Computed values

formula, symmetry, functional, lowest optical phonon at the zone centre (negative if imaginary) [cm⁻¹]
Zr-Co compound ZrCo₅, #191, MACE-MPA-0 (machine-learned potential), 68.36
rhodium silver germanide (Rh₂AgGe), #225, PBEsol+SOC, 154.5
Ni-Co-Ag compound NiCo₆Ag, #123, EAM (force field), 117.3
bismuth gallium oxide (BiGaO₃), #167, SevenNet-l3i5 (machine-learned potential), -134.3